| Compound | Symmetry | System | Method | Mean atomic volume [A^3/atom] |
|---|---|---|---|---|
| γ-Sn₃N₄ | - | under 12 GPa | PET-MAD-S 1.6+D3(BJ) (machine-learned potential) | 12.4 |
| Hf1 N3 Nb1 Zr1 | I4mm, No. 107 | - | DFT (PBEsol) | 11.2 |